| Crystal | Space group | Case | Theory | Mean atomic volume [Å³ per atom] |
|---|---|---|---|---|
| Mo2Ni | #164 | - | MACE-MPA-0 (machine-learned potential) | 14.5 |
| WMo3S8 | #25 | +2.4% equibiaxial strain in (001) | PET-OMat-S+D3(BJ) (machine-learned potential) | 18.2 |